## hydroxylated monoclinic HfO2(-111), with 2.3 terminal OH and 2.3 bridging OH per nm², surface Hf atom (bonded to 6 O, and to N of the adsorbate; 1.5 Å below the adsorbate-free surface's top heavy atom) beside intact adsorbed ZrCp(NMe2)3, coverage 0.76 per nm²
r²SCAN ΔSCF on r²SCAN+rVV10 geometries results
remark: its lab check passed, but had no case like this; its calibration, in a metal, may not carry over; less sure for a transition metal in a compound
core-level Hf 4f7/2 binding energy (from the vacuum level of the adsorbate-free surface, calibrated to one measured line): 21.42 eV

## dehydrated amorphous SiO2 with strained, exposed Si sites and 1.4 free OH/nm², Hf atom (in C3H9HfO3; bonded to 3 O, and to 3 O of the surface) of reacted Hf(OMe)4 (split into C3H9HfO3 (on O and Si) and CH3O (on Si)), coverage 0.69 per nm²
HSE06 ΔSCF on r²SCAN+rVV10 geometries results
remark: its lab check passed, but had no case like this; one small patch, and a learned potential made the glass; the surface is metastable, as it has a lower form; its calibration, in a metal, may not carry over; other products may be lower; less sure for a transition metal in a compound
core-level Hf 4f7/2 binding energy (from the vacuum level of the adsorbate-free surface, calibrated to one measured line): 21.84 eV

## β-Si3N4(0001) surface with 6.0 NH2 and 6.0 NH groups per nm², Hf atom (in C3H12HfN3; bonded to 3 N, and to 2 N of the surface) of the adsorbed product of the step N-Hf(NH2)(NEtMe)2* + NH3 → N-Hf(NH2)2(NEtMe)* + HNEtMe (earlier: Hf(NEtMe)4 binds at N-H and loses NEtMe as HNEtMe, then NH3 replaces the grafted group's NEtMe with NH2, releasing HNEtMe), coverage 0.67 per nm²
HSE06 ΔSCF on r²SCAN+rVV10 geometries results
remark: its lab check passed, but had no case like this; its calibration, in a metal, may not carry over; the product may have lower forms; less sure for a transition metal in a compound
core-level Hf 4f7/2 binding energy (from the vacuum level of the adsorbate-free surface, calibrated to one measured line): 19.34 eV